With r2SCAN+rVV10, we obtain for amorphous Si74N17H9 at 2.413 g/cm³ (remark: a learned potential made the glass; this method failed its lab check; its conductivities tend to be low) an Allen–Feldman κ at 600 K of 0.788 W/(m·K).
Calculations on non-crystalline AlMgZrO$_x$ (Al:Mg:Zr = 66:22:12) with r2SCAN+rVV10 (remark: a learned potential made the glass; this method failed its lab check; its conductivities tend to be low) yield an Allen–Feldman κ at 100 K of 0.538 W/(m·K), an Allen–Feldman κ at 150 K of 0.834 W/(m·K), an Allen–Feldman κ at 200 K of 1.05 W/(m·K), an Allen–Feldman κ at 250 K of 1.21 W/(m·K), an Allen–Feldman κ at 400 K of 1.47 W/(m·K) and an Allen–Feldman κ at 500 K of 1.55 W/(m·K).
With r2SCAN+rVV10, we obtain for non-crystalline indium tin zirconium oxide (Sn/(In+Sn+Zr) = 0.18, Zr/(In+Sn+Zr) = 0.05) (remark: a learned potential made the glass; this method failed its lab check; its conductivities tend to be low) an Allen–Feldman κ at 600 K of 0.916 W/(m·K).
With r2SCAN+rVV10, we obtain for non-crystalline tantalum aluminum oxide (Al/(Ta+Al) = 0.16) (remark: a learned potential made the glass; this method failed its lab check; its conductivities tend to be low) an Allen–Feldman κ at 600 K of 0.782 W/(m·K).
Calculations on non-crystalline Si–Sb–Te (21 at.% Si, 13 at.% Sb and 66 at.% Te) with r2SCAN+rVV10 (remark: a learned potential made the glass; this method failed its lab check; its conductivities tend to be low) yield an Allen–Feldman κ at 600 K of 0.122 W/(m·K).
Calculations on amorphous Si87Al13 oxynitride with 22% N with r2SCAN+rVV10 (remark: a learned potential made the glass; this method failed its lab check; its conductivities tend to be low) yield an Allen–Feldman κ at 100 K of 0.445 W/(m·K), an Allen–Feldman κ at 150 K of 0.652 W/(m·K), an Allen–Feldman κ at 200 K of 0.802 W/(m·K), an Allen–Feldman κ at 250 K of 0.913 W/(m·K), an Allen–Feldman κ at 400 K of 1.11 W/(m·K) and an Allen–Feldman κ at 500 K of 1.19 W/(m·K).
Calculations on non-crystalline tin indium silicon oxide (In/(Sn+In+Si) = 0.17, Si/(Sn+In+Si) = 0.05) with r2SCAN+rVV10 (remark: a learned potential made the glass; this method failed its lab check; its conductivities tend to be low) yield an Allen–Feldman κ at 600 K of 0.885 W/(m·K).
Calculations on non-crystalline HfTaSiO$_x$ (Hf:Ta:Si = 62:22:16) with r2SCAN+rVV10 (remark: a learned potential made the glass; this method failed its lab check; its conductivities tend to be low) yield an Allen–Feldman κ at 100 K of 0.368 W/(m·K), an Allen–Feldman κ at 150 K of 0.501 W/(m·K), an Allen–Feldman κ at 200 K of 0.601 W/(m·K), an Allen–Feldman κ at 250 K of 0.676 W/(m·K), an Allen–Feldman κ at 400 K of 0.805 W/(m·K) and an Allen–Feldman κ at 500 K of 0.848 W/(m·K).
With r2SCAN+rVV10, we obtain for non-crystalline Zr-Sr-Al-La-O-N (cation ratio Zr:Sr:Al:La = 45:33:17:5, N/(N+O) = 0.38) (remark: a learned potential made the glass; this method failed its lab check; its conductivities tend to be low) an Allen–Feldman κ at 600 K of 0.830 W/(m·K).
Calculations on non-crystalline SiCN (atomic ratio Si:C:N = 26:61:13, 2.732 g/cm3) with r2SCAN+rVV10 (remark: a learned potential made the glass; this method failed its lab check; its conductivities tend to be low) yield an Allen–Feldman κ at 100 K of 0.458 W/(m·K), an Allen–Feldman κ at 150 K of 0.768 W/(m·K), an Allen–Feldman κ at 200 K of 1.02 W/(m·K), an Allen–Feldman κ at 250 K of 1.21 W/(m·K), an Allen–Feldman κ at 400 K of 1.55 W/(m·K) and an Allen–Feldman κ at 500 K of 1.67 W/(m·K).
Calculations on non-crystalline Al-La-Ba-O-N (cation ratio Al:La:Ba = 71:15:14, N/(N+O) = 0.32) with r2SCAN+rVV10 (remark: a learned potential made the glass; this method failed its lab check; its conductivities tend to be low) yield an Allen–Feldman κ at 100 K of 0.345 W/(m·K), an Allen–Feldman κ at 150 K of 0.515 W/(m·K), an Allen–Feldman κ at 200 K of 0.643 W/(m·K), an Allen–Feldman κ at 250 K of 0.735 W/(m·K), an Allen–Feldman κ at 400 K of 0.887 W/(m·K) and an Allen–Feldman κ at 500 K of 0.935 W/(m·K).
With r2SCAN+rVV10, we obtain for amorphous Al80Y20 oxide (remark: a learned potential made the glass; this method failed its lab check; its conductivities tend to be low) an Allen–Feldman κ at 100 K of 0.498 W/(m·K), an Allen–Feldman κ at 150 K of 0.760 W/(m·K), an Allen–Feldman κ at 200 K of 0.958 W/(m·K), an Allen–Feldman κ at 250 K of 1.10 W/(m·K), an Allen–Feldman κ at 400 K of 1.35 W/(m·K) and an Allen–Feldman κ at 500 K of 1.43 W/(m·K).
With r2SCAN+rVV10, we obtain for non-crystalline Hf-Sc-O-N (cation ratio Hf:Sc = 82:18, N/(N+O) = 0.24) (remark: a learned potential made the glass; this method failed its lab check; its conductivities tend to be low) an Allen–Feldman κ at 600 K of 0.965 W/(m·K).
With r2SCAN+rVV10, we obtain for non-crystalline ZrHfLaO$_x$ (Zr:Hf:La = 36:35:29) (remark: a learned potential made the glass; this method failed its lab check; its conductivities tend to be low) an Allen–Feldman κ at 600 K of 0.929 W/(m·K).
With r2SCAN+rVV10, we obtain for non-crystalline ZnSnGaO$_x$ (Zn:Sn:Ga = 47:37:16) (remark: a learned potential made the glass; this method failed its lab check; its conductivities tend to be low) an Allen–Feldman κ at 100 K of 0.464 W/(m·K), an Allen–Feldman κ at 150 K of 0.609 W/(m·K), an Allen–Feldman κ at 200 K of 0.707 W/(m·K), an Allen–Feldman κ at 250 K of 0.775 W/(m·K), an Allen–Feldman κ at 400 K of 0.880 W/(m·K) and an Allen–Feldman κ at 500 K of 0.911 W/(m·K).
Calculations on amorphous Hf53Ta25Si22 oxide with r2SCAN+rVV10 (remark: a learned potential made the glass; this method failed its lab check; its conductivities tend to be low) yield an Allen–Feldman κ at 600 K of 0.783 W/(m·K).
With r2SCAN+rVV10, we obtain for non-crystalline AlNbO$_x$ (Al:Nb = 73:27) (remark: a learned potential made the glass; this method failed its lab check; its conductivities tend to be low) an Allen–Feldman κ at 600 K of 1.40 W/(m·K).
With r2SCAN+rVV10, we obtain for non-crystalline Si-Al-O-N (cation ratio Si:Al = 66:34, N/(N+O) = 0.35) (remark: a learned potential made the glass; this method failed its lab check; its conductivities tend to be low) an Allen–Feldman κ at 600 K of 1.44 W/(m·K).
With r2SCAN+rVV10, we obtain for amorphous Sb55Te35Se10 (remark: a learned potential made the glass; this method failed its lab check; its conductivities tend to be low) an Allen–Feldman κ at 600 K of 0.164 W/(m·K).
Calculations on non-crystalline HfTiTaO$_x$ (Hf:Ti:Ta = 42:31:27) with r2SCAN+rVV10 (remark: a learned potential made the glass; this method failed its lab check; its conductivities tend to be low) yield an Allen–Feldman κ at 100 K of 0.388 W/(m·K), an Allen–Feldman κ at 150 K of 0.546 W/(m·K), an Allen–Feldman κ at 200 K of 0.670 W/(m·K), an Allen–Feldman κ at 250 K of 0.762 W/(m·K), an Allen–Feldman κ at 400 K of 0.918 W/(m·K) and an Allen–Feldman κ at 500 K of 0.969 W/(m·K).
With r2SCAN+rVV10, we obtain for non-crystalline indium silicon oxide (Si/(In+Si) = 0.17) (remark: a learned potential made the glass; this method failed its lab check; its conductivities tend to be low) an Allen–Feldman κ at 600 K of 0.791 W/(m·K).
Calculations on non-crystalline Ge–As–Se (43 at.% Ge, 17 at.% As and 40 at.% Se) with r2SCAN+rVV10 (remark: a learned potential made the glass; this method failed its lab check; its conductivities tend to be low) yield an Allen–Feldman κ at 600 K of 0.197 W/(m·K).
With r2SCAN+rVV10, we obtain for amorphous In47Zn30Ga23 oxide (remark: a learned potential made the glass; this method failed its lab check; its conductivities tend to be low) an Allen–Feldman κ at 100 K of 0.452 W/(m·K), an Allen–Feldman κ at 150 K of 0.586 W/(m·K), an Allen–Feldman κ at 200 K of 0.677 W/(m·K), an Allen–Feldman κ at 250 K of 0.739 W/(m·K), an Allen–Feldman κ at 400 K of 0.832 W/(m·K) and an Allen–Feldman κ at 500 K of 0.859 W/(m·K).
Calculations on non-crystalline Si$_{0.177}$C$_{0.823}$:H (21 at.% H, 1.864 g/cm3) with r2SCAN+rVV10 (remark: a learned potential made the glass; this method failed its lab check; its conductivities tend to be low) yield an Allen–Feldman κ at 600 K of 1.08 W/(m·K).
With r2SCAN+rVV10, we obtain for non-crystalline Zn-In-O (cation ratio Zn:In = 57:43) (remark: a learned potential made the glass; this method failed its lab check; its conductivities tend to be low) an Allen–Feldman κ at 600 K of 0.869 W/(m·K).
With r2SCAN+rVV10, we obtain for non-crystalline Ge–Se (38 at.% Ge and 62 at.% Se) (remark: a learned potential made the glass; this method failed its lab check; its conductivities tend to be low) an Allen–Feldman κ at 100 K of 0.154 W/(m·K), an Allen–Feldman κ at 150 K of 0.166 W/(m·K), an Allen–Feldman κ at 200 K of 0.171 W/(m·K), an Allen–Feldman κ at 250 K of 0.174 W/(m·K), an Allen–Feldman κ at 400 K of 0.177 W/(m·K) and an Allen–Feldman κ at 500 K of 0.178 W/(m·K).
With r2SCAN+rVV10, we obtain for amorphous Si66Ca34 oxynitride with 7% N (remark: a learned potential made the glass; this method failed its lab check; its conductivities tend to be low) an Allen–Feldman κ at 600 K of 0.974 W/(m·K).
With r2SCAN+rVV10, we obtain for non-crystalline indium gallium hafnium oxide (Ga/(In+Ga+Hf) = 0.13, Hf/(In+Ga+Hf) = 0.09) (remark: a learned potential made the glass; this method failed its lab check; its conductivities tend to be low) an Allen–Feldman κ at 100 K of 0.432 W/(m·K), an Allen–Feldman κ at 150 K of 0.572 W/(m·K), an Allen–Feldman κ at 200 K of 0.671 W/(m·K), an Allen–Feldman κ at 250 K of 0.739 W/(m·K), an Allen–Feldman κ at 400 K of 0.843 W/(m·K) and an Allen–Feldman κ at 500 K of 0.874 W/(m·K).
Calculations on non-crystalline GaZnO$_x$ (Ga:Zn = 62:38) with r2SCAN+rVV10 (remark: a learned potential made the glass; this method failed its lab check; its conductivities tend to be low) yield an Allen–Feldman κ at 600 K of 0.896 W/(m·K).
Calculations on non-crystalline Sb–S (21 at.% Sb and 79 at.% S) with r2SCAN+rVV10 (remark: a learned potential made the glass; this method failed its lab check; its conductivities tend to be low) yield an Allen–Feldman κ at 100 K of 0.141 W/(m·K), an Allen–Feldman κ at 150 K of 0.153 W/(m·K), an Allen–Feldman κ at 200 K of 0.158 W/(m·K), an Allen–Feldman κ at 250 K of 0.161 W/(m·K), an Allen–Feldman κ at 400 K of 0.164 W/(m·K) and an Allen–Feldman κ at 500 K of 0.165 W/(m·K).
With r2SCAN+rVV10, we obtain for non-crystalline silicon germanium oxide (Ge/(Si+Ge) = 0.31) (remark: a learned potential made the glass; this method failed its lab check; its conductivities tend to be low) an Allen–Feldman κ at 100 K of 0.422 W/(m·K), an Allen–Feldman κ at 150 K of 0.556 W/(m·K), an Allen–Feldman κ at 200 K of 0.642 W/(m·K), an Allen–Feldman κ at 250 K of 0.702 W/(m·K), an Allen–Feldman κ at 400 K of 0.809 W/(m·K) and an Allen–Feldman κ at 500 K of 0.848 W/(m·K).
Calculations on amorphous Sb32Te68 with r2SCAN+rVV10 (remark: a learned potential made the glass; this method failed its lab check; its conductivities tend to be low) yield an Allen–Feldman κ at 100 K of 0.162 W/(m·K), an Allen–Feldman κ at 150 K of 0.168 W/(m·K), an Allen–Feldman κ at 200 K of 0.171 W/(m·K), an Allen–Feldman κ at 250 K of 0.172 W/(m·K), an Allen–Feldman κ at 400 K of 0.173 W/(m·K) and an Allen–Feldman κ at 500 K of 0.174 W/(m·K).